Crystal  Space group  System  Functional  Remark  Magnetic moment [μB per atom]  experimental value
MnFeCoNi  I-4m2, no. 119  at 3 GPa  DFT (PBEsol)  -  0.98  MnFeCoNi (fcc, Fm-3m) at ambient pressure: saturation moment per atom 0.19 μB (as-cast, not at 0 K)
Ba4TiRuO8  Cmmm, no. 65  -1% uniaxial strain along [010]  r2SCAN meta-GGA  -  0.14  -
Co2Pd3Fe  Pmm2, no. 25  -0.5% uniaxial strain along [001]  AM05  -  1.24  -
manganese silicon telluride  P-31c, no. 163  -  r2SCAN meta-GGA  not the ground state  1.33  -
Co4Ni3Ag  P-4m2, no. 115  -  r2SCAN meta-GGA  -  1.16  -
LaRh2O6  P-31m, no. 162  -1.2% biaxial strain in the (10-10) plane  DFT (PBEsol)  -  0.27  -
Co2PtGa3  P4/mmm, no. 123  on the lattice of Ru2PtGa3  WC  -  0.21  -
FePd3  Pmmn, no. 59  spins parallel  LDA (VWN)  -  1.04  FePd3 (Cu3Au type, Pm-3m): saturation moment per atom 1.1 μB (atomically ordered, low temperature)
CoPd5  Cmmm, no. 65  at 7.5 GPa  r2SCAN meta-GGA  doubtful: the run may have ended in a false, metastable or unconverged electronic or spin state  0.67  -
PdNi2Zn  P4/mmm  -  v2-sregTM  -  0.31  -
MnNiTe2O8  P-3m1, no. 164  on the lattice of MnNiSe2O8  MS2  doubtful: the run may have ended in a false, metastable or unconverged electronic or spin state  0.23  -
SnMn3STe3  P3m1, no. 156  -  r2SCAN meta-GGA  -  1.88  -
Fe3Co3PdNi5  Pmm2, no. 25  at 8 GPa  SOGGA  -  1.37  -
SrFeSn2Ge  I4mm, no. 107  -  r2SCAN meta-GGA  -  0.36  -
iron(III) bromide  R-3, no. 148  at 0.5 GPa  DFT-LDA  -  0.00  -
IrCu  Pm-3m  -  r2SCAN+SOC  -  0.45  -
Ba3SrFe2Se9  P3m1, no. 156  -  HSE06 hybrid DFT  not the ground state  0.00  -
Mn4NbGa3  I4/mmm  -  MS1  -  1.50  -
MgNiSn2O6  R3  spins ferromagnetic  PBEsol+U  -  0.20  -
PtMn  P4/mmm, no. 123  -  MS-PBEl  -  0.00  -
BaSrTiRuO6  F-43m, no. 216  +4.5% uniaxial strain along [111]  HSE06 hybrid DFT  -  0.20  -
AgCr4MnSe8  F-43m, no. 216  -0.8% biaxial strain in the (001) plane  DFT (PBEsol)  -  1.14  -
FePt3Ni2  P-1  C2/m order  r2SCAN meta-GGA  -  0.97  -
NpCo2  Fd-3m  -  PBEsol+SOC  doubtful: a missing or small moment may come from starting with too little spin, or none  0.00  -
Ba2FeO5  I4mm  spins up-up-down  r2SCAN meta-GGA  doubtful: the cells may be in different spin or electronic states, so their differences needn't come from the stated change  0.08  -
MnPtNi2  P4/mmm, no. 123  on the lattice of MnPtPd2  DFT (PBEsol)  -  1.31  -
GaCoF6  R-3, no. 148  at 7.5 GPa  DFT-LDA  -  0.50  -
Fe3SiO  Cmcm, no. 63  -  HSE06 hybrid DFT  -  1.91  -
FeNi3S4  P-43m, no. 215  -  r2SCAN meta-GGA  -  0.04  -
Ti3Au2In  P4/mmm  -  DFT-LDA  doubtful  0.00  -
Sc5Co4Si  P4/mmm, no. 123  -  r2SCAN meta-GGA  -  0.16  -
Mn2Co3Ge  P63/mmc, no. 194  -  BEEF-vdW  -  1.76  -